r2SCAN and r2SCAN+rVV10 predicts that Ag4HfSe4 (space group I-42m, No. 121) has a highest infrared-active longitudinal optical mode frequency of 251 1/cm.
r2SCAN predicts that K2Zr(IO3)6 (space group R-3, No. 148) has a highest infrared-active longitudinal optical mode frequency of 830 1/cm.
r2SCAN gives TiNb(PO4)3 (space group R3c, No. 161) a highest infrared-active longitudinal optical mode frequency of 1266 1/cm.
r2SCAN+U predicts that ZnNiPt2O6 (space group Cmmm) has a highest infrared-active longitudinal optical mode frequency of 755 1/cm.
r2SCAN and r2SCAN+rVV10 predicts that chalcopyrite ZnSiSb2 has a highest infrared-active longitudinal optical mode frequency of 348 1/cm.
r2SCAN and r2SCAN+rVV10 gives YBiSe3 (space group R3m) a highest infrared-active longitudinal optical mode frequency of 228 1/cm.
r2SCAN and r2SCAN+rVV10 predicts that TlF (space group P4/nmm, No. 129) has a highest infrared-active longitudinal optical mode frequency of 346 1/cm.
r2SCAN+U and HSE06 gives Ba4Mn3HfO12 (space group R-3m, No. 166) a highest infrared-active longitudinal optical mode frequency of 745 1/cm.